First-principles data

TiMg3BaN4 (space group Cm), N vacancy, Wyckoff position 2a (0.62, 0, 0.37) / r2SCAN with HSE06 band edges (remark: further charges may be stable) / (2+/3+) triple donor level above the valence band 0.62 eV / (2+/3+) triple donor level below the conduction band 2.71 eV / (+/2+) double donor level above the valence band 1.44 eV / (+/2+) double donor level below the conduction band 1.89 eV / (0/+) donor level above the valence band 2.66 eV / (0/+) donor level below the conduction band 0.67 eV
AgSH (space group Aem2) / r2SCAN+rVV10 / basal spacing of the crystal 5.89 Å / nearest atom-pair distance across the interlayer gap 2.50 Å
ordered ZnSnAs1.5P0.5(110) (space group C2), top layer a half-occupied layer of As, then Zn, from the bulk band edges / r2SCAN+rVV10 / IP 4.76 eV
SnMgAg2S4 (space group P-42m), Al substitutional on Mg / DD-RSH-CAM (remark: further charges may be stable) / (−/+) transition level above the valence band 2.11 eV / (−/+) transition level below the conduction band 0.04 eV
SiSeS (space group P21/c), (100) surface, ending in Se over S / r2SCAN+rVV10 / out-of-plane displacement of outer selenium atoms (positive away from the slab centre) 0.03 Å
monoclinic ZrO2, pair made of a Ti substitutional on Zr and an O vacancy / HSE / magnetic moment (q = +3) 1 μ_B / magnetic moment (q = +2) 0 μ_B / magnetic moment (q = +1) 1 μ_B / magnetic moment (q = 0) 2 μ_B / magnetic moment (q = -1) 1 μ_B
MgSr2BaSi2O8 (space group P-3m1), Al substitutional on Si / DD-RSH-CAM / (+/2+) double donor level above the valence band 0.68 eV / (+/2+) double donor level below the conduction band 7.88 eV / (0/+) donor level above the valence band 1.45 eV / (0/+) donor level below the conduction band 7.10 eV / (−/0) acceptor level above the valence band 2.64 eV / (−/0) acceptor level below the conduction band 5.91 eV
ZrHf2C3(0001) (space group P-3m1), top layer a half-occupied layer of Zr, then C / r²SCAN / surface energy σ 4.05 J/m2
IrRhLaGe2(101) (space group P4/nmm), top layer a half-occupied layer of La, then RhGe / r²SCAN / work function 3.28 eV
ZnCd2S3 (space group Imm2), Al substitutional on Zn, optimal growth conditions for forming the defect / r2SCAN with HSE06 band edges / defect formation energy with EF halfway between the VBM and CBM -0.68 eV
YPS4 (space group I41/acd), S vacancy, site 32g at 0.09 0.11 0.0 / HSE (remark: further charges may be stable) / (+/2+) double donor level above the valence band 0.75 eV / (+/2+) double donor level below the conduction band 2.46 eV / (0/+) donor level above the valence band 1.02 eV / (0/+) donor level below the conduction band 2.18 eV
PdZnSr2O5 (space group Cmc2_1), F substitutional on O, Wyckoff position 4a (0, 0.36, 0.68) / r2SCAN with HSE06 band edges / (0/+) donor level above the valence band 1.32 eV / (0/+) donor level below the conduction band 0.59 eV
C8H24Cl4N2Pb (space group Cmc21), (100) surface, ending in H over 2 H, C and C, from the bulk band edges / HSE / EA 1.80 eV
Ba3ScCO3F7 (space group Cmcm), Cl substitutional on O, 8g (0.1, 0.59, 0.25) / DD-RSH-CAM (remark: further charges may be stable) / (−/+) transition level above the valence band 5.85 eV / (−/+) transition level below the conduction band 4.59 eV
ordered Cd0.2Zn0.8S (space group P3m1), Pm substitutional on Cd, Wyckoff position 1a (0, 0, 0) / HSE (remark: 4f levels left out) / (0/+) donor level above the valence band 2.52 eV / (0/+) donor level below the conduction band 0.05 eV
NASICON-type MnTi4P6O24(0001), top layer Ti, then 3 O / r2SCAN+U / out-of-plane displacement of outer titanium atoms (positive away from the slab centre) -0.62 Å
SiO2(100) (space group P2_1/c), top layer O, then Si / r²SCAN / surface energy σ 2.25 J/m2; vs experimental value: SiO2 (phase not stated): mean surface energy = 0.287 J/m² (surface free energy in vacuo)
MnPdSb4 (space group P2/m), (110) surface, ending in 2 Sb over MnPd / r²SCAN / site-projected magnetic moment of the outermost Mn atoms 3.70 μ_B
monoclinic HfO2 (space group P21/c), La on Hf's site next to Mg on Hf's site / HSE (remark: shallow levels aren't counted) / lowest stable q -3 e
AlTa2C MAX phase(10-11), top layer a half-occupied layer of C, then Al / r²SCAN / work function 4.36 eV
cubic BAs (space group F-43m), vacancy of B next to interstitial H / r²SCAN (remark: at or just beyond a band edge in HSE06) / (0/+) donor level above the valence band -0.09 eV
Al6CrTi(001) (space group P4/mmm), top layer 2 Al, then TiAl / r²SCAN / work function 4.23 eV
AlN, pair made of a Mg substitutional on Al and a N vacancy / r²SCAN / (+/2+) double donor level above the valence band 0.56 eV / (0/+) donor level above the valence band 0.96 eV / (−/0) acceptor level above the valence band 4.22 eV / (2−/−) double acceptor level above the valence band 4.91 eV
ZnSnF6 (space group R-3), (01-12) surface, ending in half a plane of F over 2 F and ZnSn, from the bulk band edges / r²SCAN / IP 10.56 eV